DFT results

Mn₂Au₃ (I4/mmm, #139) by MACE-MPA-0 (machine-learned potential) => wavenumber of the lowest-lying optical phonon at the Brillouin zone centre (negative if imaginary) 56.35 cm⁻¹
CBrN (P4/nmm), at 1 GPa by rVV10 => wavenumber of the lowest-lying optical phonon at the Brillouin zone centre (negative if imaginary) 75.30 cm⁻¹
Sr₂YScAg₄Zn₄ (C2/m, #12) by r²SCAN => min. Ag–1NN distance 2.588 Å, d_max from Ag to its first coordination shell 3.065 Å
rhombohedral KNbO3 (R3m), -4.5% biaxial strain in the (11-20) plane by WC => CBM effective mass 0.40 m0